Computed values

strontium niobium tin oxide Sr2NbSnO6 in I4/m, tetragonal
functional: HSE06
theoretical bandgap energy: 0.0 eV

TiSnPtS6 in R3, -1.2% biaxial strain in the (0001) plane
functional: HSEsol+SOC
theoretical bandgap energy: 1.5 eV

Sc3GeSe2 in Immm, orthorhombic
functional: optB86b-vdW
theoretical bandgap energy: 0.0 eV

cesium lithium iodide Cs2Li3I5 in C2/m, monoclinic, at 6 GPa
functional: HSE06
theoretical bandgap energy: 4.6 eV

Si3CSn2 in Imm2, orthorhombic, +0.75% biaxial strain in the (100) plane
functional: rVV10
theoretical bandgap energy: 0.0 eV

Pb7Ge4Si in P3m1
functional: HSEsol+SOC
theoretical bandgap energy: 0.0 eV

Rb2Li2MgZnSe4 in C222, orthorhombic
functional: mBEEF
theoretical bandgap energy: 3.1 eV

LaCN2Cl in P21/m, monoclinic
functional: r²SCAN50
theoretical bandgap energy: 7.5 eV